Computed values

Compound, Symmetry, System, Method, Electron work function [eV]
ZnAu3, No. 187, "(11-20) face, 8.7 Å film", r2SCAN, 4.7
Cu2Nb, No. 194, "(10-10) face, 8.4 Å film", PBEsol, 4.2
VPt2Pd6, Fmmm, "(100) surface, 3.8 Å film", MS-PBEl, 4.9
Ga2Pd2LaBa, No. 164, "(11-20) face, 9.0 Å film", PBEsol, 3.0
Ir3V2Mg, No. 123, "(101) face, 8.2 Å film", PBEsol, 4.4
Pt2TaSi3, -, "film, in (010) orientation,, about 9 Å thick (on the ordered crystal's own axes)", r2SCAN, 4.1
Re4YSi2, No. 136, "(001) face, 6.2 Å film", SG4, 4.6
Al4Ni3Rh, No. 123, "(110) face, 10.2 Å film", PBEsol, 4.9